First-principles data

| Compound | Space group | Functional | Remark | Formation energy from the elements [eV per atom] |
|---|---|---|---|---|
| cubic barium gold phosphide (Ba2AuP) | Fm-3m | LDA | - | -0.90 |
| hexagonal BaPdSn intermetallic | P63/mmc | MS-PBEl | doubtful: it includes the strain energy of another functional's geometry | -0.67 |
| orthorhombic AlGaBSb3 | Imm2 | PBEsol+D3(BJ)-ATM | - | 0.22 |
| rhombohedral AuLuSSe | R-3m | r2SCAN | - | -1.20 |
| rhombohedral CdHg3Se2Te2 | R3m | BLYP | doubtful: it includes the strain energy of another functional's geometry | -0.15 |
| AgCuCdSiTe4 | I-4 | r2SCAN | - | -0.23 |
| tetragonal iron palladium phosphide (FePdP) | P4/nmm | rev-vdW-DF2 | doubtful | -0.53 |
| monoclinic ordered Sc0.5Ga0.5N | C2/m | PBEsol | - | -1.06 |
| trigonal CoCs2S2F | P-3m1 | r2SCAN | - | -1.37 |
| tetragonal silver aluminum selenide (AgAlSe2) | P42/m | PET-OMAD-S (machine-learned potential) | - | -0.50 |
| hexagonal Sc4B2SbTe | P-6m2 | LDA | doubtful: it includes the strain energy of another functional's geometry | -0.55 |
| hexagonal TeAsCl | P63mc | LDA | - | -0.43 |
| monoclinic PtZrHfTe4S2 | Cm | HSE06 | doubtful: it includes the strain energy of another functional's geometry | -0.84 |
| monoclinic Au2Rb4HCl | P2/m | r2SCAN | - | -0.73 |
| hexagonal lanthanum yttrium lutetium oxide (La2YLuO6) | P-6m2 | SevenNet-l3i5+D3(BJ) (machine-learned potential) | - | -3.29 |
| rhombohedral AlGaNP | R3m | PBEsol | - | -0.45 |
| trigonal ZrMo2CN2 | P3m1 | TPSS | doubtful: it includes the strain energy of another functional's geometry | -0.56 |
| tetragonal SrRbH2F | P4/mmm | r2SCAN-L | - | -1.46 |
| trigonal TlMgAsCl6 | P312 | rMS-RPBEl | - | -1.07 |
| orthorhombic BiAs3S6 | Pmc21 | r2SCAN+D3(BJ) | - | -0.25 |
| tetragonal ZrTaGa4Al6 intermetallic | I-42m | rSCAN | doubtful: it includes the strain energy of another functional's geometry | -0.20 |
| monoclinic AlBrI2 | Cm | LDA | - | -1.10 |
| MgHfAs2 | R-3m | SevenNet-l3i5 (machine-learned potential) | - | -0.77 |
| tetragonal ordered Mg0.6Cd0.4Se | I-4m2 | PBEsol | - | -0.95 |